Computed values

formula  space group  system  method  remark  result  expt.
(110) aluminum surface  I4/mmm  t$_{film}$ = 4.0 Å  AM05  doubtful: it includes the strain energy of another functional's geometry  specific surface energy 1.28 J m-2  Al (Fm-3m): mean surface energy = 1.08 J/m² (solid at melting point)
ordered Ba$_{0.0625}$Sr$_{0.9375}$  P4/mmm  neutral barium interstitial, Sr-rich environment, 32 atoms per supercell  SOGGA11  doubtful: it includes the strain energy of another functional's geometry  defect formation enthalpy ΔH$_{f}$ 1.51 eV  -
Pd12Sn3Bi  P4/mmm  neutral Bi-on-Sn antisite (site 1 of 2), 32-atom cell  r²SCAN+D3(BJ)-ATM  -  average DOS within approximately ±0.4 eV of the Fermi level 0.352 states/eV per atom  -
FeNaCs$_{2}$Br$_{6}$  I4/mmm  neutral helium interstitial, 30-atom supercell, referenced to the pure elements  PET-OMat-S (machine-learned potential)  not the ground state  defect formation enthalpy ΔH$_{f}$ 2.67 eV  -
(010) In$_{3}$PSb$_{2}$ surface  Cm  t$_{film}$ = 13.4 Å  PBEsol  -  valence band maximum below the vacuum level 4.62 eV  -
TmH3  P63/mmc  (10-11) surface, 8.3 Å film  PBEsol  -  average DOS within approximately ±0.2 eV of the Fermi level 1.819 states/eV per atom; spin polarisation near the Fermi level -93.32 %; largest atomic spin magnetic moment 1.555 μB  -
Ag2Cu7  Immm  (001) surface, 12.5 Å film  r2SCAN  -  specific surface energy 1.05 J m-2  -
zirconium germanate  C2/c  substitutional tantalum impurity at the zirconium site, 1 out of 4  SCAN  -  total magnetic moment per cell 1 μB; largest atomic spin magnetic moment 0.730 μB  -